formula	symmetry	system	method	remark	result	expt.
MnTe	I4̄m2	Bi_Te defect, site fraction 1/16	LDA+U	-	computed widest band gap in the vicinity of the Fermi level 1.303 eV; computed HOMO-LUMO gap 0.000 eV	undoped MnTe (NiAs type, P63/mmc): band gap = 1.3 eV (bulk crystal)
stannite Cu₂HgGeS₄	I4̄2m	Si_Hg defect, site fraction 1/4	hybrid DFT (HSE06)	doubtful	total spin magnetic moment of the cell 0.000 μ_B	-
Ir3Sn4	-	(10-11) film, about 7 Å thick, with Pb for the outermost Sn	BEEF-vdW	-	electron work function 4.15 eV	-
LaScNi2Sn2	P-3m1	-	PET-OMAD-S (machine-learned potential)	-	mean atomic volume 20.3 Å³ per atom	-
Ir₄CoAl₅(101) slab	P4/mmm	d_slab = 11.6 Å	DFT (PBEsol)	-	γ_surf 3.07 J m-2	-
KC2N2I	C2/m	neutral N vacancy, 24-atom cell	DFT (r2SCAN)	-	average outward movement of the atoms coordinating the defect site -0.462 Å; largest displacement of a host atom 0.752 Å	-
Cs₂HgBr(001) slab	Cmcm	d_slab = 7.7 Å	DFT (PBEsol)	doubtful	N(E) within ~0.2 eV of E_F 0.384 states/eV per atom	-
BaRhPt₂Ga₄	R3̄m	-	r²SCAN+SOC	doubtful: it includes the strain energy of another functional's geometry	E_f -0.70 eV per atom	-
EuHg₃(0001) slab	P6₃/mmc	d_slab = 10.1 Å	DFT (PBEsol)	not the ground state	electron work function 3.76 eV	-
ThCoSb	F4̄3m	-	r²SCAN0	-	computed widest band gap in the vicinity of the Fermi level 1.896 eV; computed HOMO-LUMO gap 1.896 eV	-
La₃Fe₂B₂N₃	I4/mmm	-	r²SCAN+rVV10	-	mean atomic volume 14.3 Å³ per atom	-
double perovskite Ca₂CoTeO₆(010) slab	-	d_slab = 11.2 Å	DFT (PBEsol)	-	γ_surf 0.92 J m-2	-